| Crystal | Space group | System | Method | Remark | Result |
|---|---|---|---|---|---|
| Ag1 Cd1 Cu1 Si1 Te4 | I4̄ | Va_Ag center, in the growth that favours it most | r2SCAN+rVV10 with HSE06 band edges | - | E_form at the VBM (q = 0) 0.48 eV; E_form at the VBM (q = -1) 0.51 eV |
| Sr₁.₂₈₆Ba₀.₇₁₄In₂O₅ | Ima2 | random mixed crystal | DFT-r2SCAN | - | ΔH_mix 3.7 meV atom⁻¹; regular-solution interaction parameter 0.073 eV per shared site; ρ 5.96 g/cm3; deviation from Vegard's law, (V − V_Vegard)/V_Vegard 0.1 % |
| Ca1 H1 I1 | P4/nmm | - | r2SCAN+rVV10 | - | single-layer electron affinity 2.49 eV; layer thickness z_max − z_min from atomic coordinates 5.61 angstrom; single-layer strain on separation from the parent crystal -0.2 %; interlayer spacing in the crystal 8.77 angstrom; d_min (interlayer, atom to atom) 4.27 angstrom |
| O14 P5 Sb1 | Pnma | S_O center, site 8d at 0.01 0.63 0.16 | r2SCAN with HSE06 band edges | further charges may be stable | transition level ε(+1/0) measured from the VBM 1.85 eV; donor ionization energy (+1/0) 4.48 eV |
| Si2ON2 | Cmc21 | V on Si's site | DD-RSH-CAM | - | zero-phonon transition energy for electron capture by the q = 0 defect 4.30 eV; reorganization energy for electron capture by the q = 0 defect 1.02 eV; average phonon energy for electron capture in charge state 0 121 meV; lower bound on the Huang–Rhys factor S for electron capture in charge state 0 8.4; classical electron capture barrier for charge state 0 2.64 eV; luminescence band maximum for radiative capture of an electron by the defect with charge 0 3.28 eV |
| Ba1 Ge3 Pt1 | I4mm | (100) face, Ba1 Ge3 Pt1-terminated, with Ba1 Ge3 Pt1 beneath | DFT-r2SCAN | - | surface energy σ 0.77 J m⁻² |
| Nb3 S6 Y1 | P6₃/mcm | (101̄0) face, NbS₂-terminated, with YNbS₂ beneath | DFT-r2SCAN | - | depth of empty surface states below the conduction band minimum 0.32 eV; mean in-plane tensile surface stress 0.4 N/m |
| ordered GeTe₀.₈S₀.₂ | Imm2 | (010) face, GeS-terminated, with Ge beneath, from the bulk band edges | DFT-HSE06 | - | electron affinity 3.71 eV |